Simulation summary

We ran DFT (PBEsol) on the (010) facet of GST-225 (Ge2Sb2Te5) (Cm) (thickness t = 6.0 Å) and found that its nearest-neighbor distance averaged over all atoms is 2.753 angstrom, its film thickness (nucleus to nucleus) is 3.500 angstrom and its minimum interatomic distance is 2.696 angstrom.

We ran DFT (PBEsol) on the (110) surface of MoCrAl (I4mm) (8.7 Å film) (remark: doubtful) and found that its nearest-neighbor distance averaged over all atoms is 2.444 angstrom, its film thickness (nucleus to nucleus) is 6.821 angstrom and its minimum interatomic distance is 2.355 angstrom.

When TeSe(100) surface (C2) (thickness t = 16.7 Å) is calculated with DFT (PBEsol), the nearest-neighbor distance averaged over all atoms is 2.600 angstrom, the film thickness (nucleus to nucleus) is 14.84 angstrom and the minimum interatomic distance is 2.535 angstrom.

When WC-type molybdenum phosphide(11-20) surface (thickness t = 6.4 Å) is calculated with DFT (PBEsol), the nearest-neighbor distance averaged over all atoms is 2.394 angstrom, the film thickness (nucleus to nucleus) is 5.067 angstrom and the minimum interatomic distance is 2.361 angstrom.